## ordered LiCl0.6Br0.4(11-20) (R-3m), 5.4 Å film
DFT-PBE results
E_vac − E_VBM: 6.14 eV

## ordered PdSi0.5Ge0.5 (Pmc2_1), C substitutional on Si, 1 in 8
DFT-PBEsol results
DOS within ~0.4 eV of EF: 0.289 states/eV per atom

## ScInGaAlO6 (Cm)
r2SCAN+D3(BJ)-ATM results
remark: doubtful: the cell and its end members may not have kept one structure
energy of mixing ΔE_mix (reference states: ScGa2AlO6 and ScIn2AlO6, both in space group Cm): 41.82 meV per atom

## Y2PN (P4/mmm)
DFT (LDA) results
Debye temperature (elastic): 515.2 K

## Sc2InN3 (Immm)
DFT (LDA) results
calculated E_gap: 1.01 eV

## NbP2 (niobium diphosphide) (C2/m), neutral B interstitial, 36-atom cell, P-rich
TPSS results
remark: doubtful: it includes the strain energy of another functional's geometry
energy of formation: 1.86 eV

## ordered InSe0.75S0.25 (Cm)
MACE-MPA-0+D3(BJ) (machine-learned potential) results
bulk modulus: 28 GPa

## ScAlO3 (R3c)
MACE-MPA-0 (machine-learned potential) results
bulk modulus: 180 GPa
measured: ScAlO3 (orthorhombic perovskite, Pnma): bulk modulus 218 GPa (298 K)

## SrMgO2(0 0 1) (Pnma), 5.7 Å film
DFT-r2SCAN results
calculated E_gap: 3.41 eV

## AuSn2In2 (C2), Li substitutional on Au (site 1 of 2), 1 in 6
DFT-r2SCAN results
ΔE_sub: 0.34 eV

## HfO2 (hafnia) (Pbca), (0 0 1) surface, 15.1 Å film
DFT-r2SCAN results
calculated E_gap: 3.83 eV
measured: bulk HfO2 (phase not stated): band gap 5.8 eV

## ordered GaP0.25As0.75 (Pmm2), neutral As-on-P antisite defect, 32-atom cell, from the pure elements
DFT-PBEsol results
remark: doubtful
energy of formation: 0.16 eV

## InAlO3 (R3c), Pb substituting for In, 1 in 8
RPBE results
total spin magnetic moment of the cell: 0.926 μB
highest spin moment of any atom: 0.210 μB

## RuNiSi2(1 0 0) (P2_1), 9.1 Å film
DFT-PBEsol results
average nearest-neighbor distance ⟨dNN⟩: 2.333 Å
slab thickness d between the centres of the outermost atoms: 8.066 Å
closest atom–atom distance: 2.294 Å

## La2Ni4Zn3Ge3 (P6/mmm)
DFT-r2SCAN results
calculated E_gap: 0.00 eV

## Si8Ge7C (Pm)
DFT-PBE results
volume: 20.5 Å3/atom

## TiCo2Mn (Fm-3m)
DFT (LDA) results
remark: doubtful
DOS within ~0.2 eV of EF: 0.501 states/eV per atom
spin polarization P close to the Fermi level: 23.84 %

## YSc2In2N5 (I4mm)
DFT-PBE results
remark: without LO-TO splitting
maximum zone-center phonon frequency (no LO-TO splitting): 596 1/cm

## AcOCl (actinium oxychloride) (P4/nmm)
DFT-PBEsol results
average ε∞: 4.171
long-wavelength refractive index n∞ averaged over polarisation directions: 2.042
extraordinary minus ordinary refractive index: -0.031

## ZrNbCN(11-20) (R3m), 8.0 Å film
DFT-PBEsol results
work function Φ: 3.29 eV

## PdNiSi2 (P21), (001) surface, 13.9 Å film
DFT-r2SCAN results
remark: doubtful: it includes the strain energy of another functional's geometry
E_surf: 0.63 J m-2

## AlN (aluminum nitride) (F-43m), P substitutional on N, 1 in 27
DFT-HSE06 results
calculated widest gap in the density of states around EF: 3.311 eV
calculated occupied-unoccupied gap: 3.311 eV
measured: undoped AlN (zincblende, F-43m): band gap 5.34 eV

## romarchite (stannous oxide), two-dimensional structure, 2 layers
DFT (LDA) results
E_vac − E_VBM: 4.77 eV
measured: SnO (P4/nmm): ionisation energy 4.65 eV (film, p-type, measured in air, photoelectron spectroscopy in air)

## ordered W0.5Mo0.5 (Cmmm)
DFT-PBEsol results
DOS within ~0.2 eV of EF: 0.549 states/eV per atom
average vF: 7.607 10⁵ m/s